Simulation summary

PBEsol on r2SCAN+rVV10 geometries gives a free-standing (-101) film of 8 cation layers cut from monoclinic (P21/c) ZrO2 (with 3 NH3 taken up on each face per 35 Å² cell) (remark: not checked against measurements; some molecules are loosely bound and turn easily; sensitive to the arrangement of H) a magnitude of the difference between its faces' vacuum levels of 0.42 eV.
PBEsol on r2SCAN+rVV10 geometries gives a free-standing (100) film of 6 cation layers cut from monoclinic (P21/c) HfO2 (with 2 × (O replaced by NH) on each face per 27 Å² cell) (remark: not checked against measurements; sensitive to the arrangement of H) a magnitude of the difference between its faces' vacuum levels of 0.00 eV.
LDA on r2SCAN+rVV10 geometries predicts that a t-Hf₀.₅Zr₀.₅O₂ (112) slab in vacuum (P42/nmc, 8 cation layers) (indexed on a 3.6 × 3.6 × 5.2 Å cell, Hf and Zr in alternate planes, with 1 × (O replaced by NH) on each face per 37 Å² cell) (remark: not checked against measurements; it may have no barrier to the lower form; sensitive to the arrangement of H; only metastable) has a magnitude of the difference between its faces' vacuum levels of 0.57 eV.